β-gallium oxide (space group #12), O monovacancy paired with an O monovacancy (V_O–V_O), charge +1, spin 1/2, on the O site with 3 Ga at a mean 1.91 Å and the O site with 3 Ga at a mean 1.87 Å, about C1 symmetry, nucleus: Ga with 5 O at 1.90 to 2.03 Å, 3.42 Å from the atom with the most spin by HSE06 hybrid DFT (remark: this charge is never the stable one; the isotropic part lacks core polarization) => ⁶⁹Ga A-tensor eigenvalue of least magnitude 41.1 MHz, intermediate-magnitude principal value of the ⁶⁹Ga hyperfine tensor 41.5 MHz, gallium-69 hyperfine parameter along the principal axis of strongest coupling 55.8 MHz